Simulation summary

crystal & symmetry & expt. & functional & remark & magnetic moment [Bohr magnetons per atom] \\
\hline
LiAg$_{3}$Sn$_{2}$Te$_{4}$ & No. 99 & - & HSEsol & - & 0.00 \\
Cd2Co3O8 & R-3m & - & r2SCAN meta-GGA & the magnetic order is undecided & 0.23 \\
HfCoZnAl$_{4}$ & No. 123 & - & r2SCAN meta-GGA & - & 0.00 \\
BiSbCl6 & P21 & - & r²SCAN+D4 & - & 0.00 \\
SbAs7 & P1 & - & r²SCAN+rVV10 & - & 0.00 \\
Ag$_{2}$GaBS$_{4}$ & No. 82 & - & DFT (PBE) & - & 0.00 \\
BaBiO$_{2}$Cl & No. 115 & - & r²SCAN+rVV10 & - & 0.00 \\
orthorhombic SnS & No. 62 & - & optB86b-vdW & - & 0.00 \\
CoBeB & No. 43 & - & r2SCAN meta-GGA & - & 0.00 \\
KGa$_{3}$O$_{5}$ & No. 155 & - & r2SCAN meta-GGA & - & 0.00 \\
spinel MnFe2O4 & Fd-3m & saturation moment per atom 0.714 μB (spinel) & HSE06 hybrid DFT & - & 0.71 \\
BeSiN$_{2}$ & No. 6 & - & r²SCANh & - & 0.00 \\